compound; system; method; remark; trap energy E_T − E_V for the 0/-2 transition, with respect to the In₀.₅Ga₀.₅As valence band [eV]
Ga on As's site near the interface of Al2O3 on In0.5Ga0.5As(110); 3.1 Å into the In0.5Ga0.5As from interface 1, the upper (110) face of In0.5Ga0.5As against Al2O3, at a site bonded to 2 Ga + 2 In; TASK; "one site in one model; the same calculation in HSE06 missed its lab check"; 0.73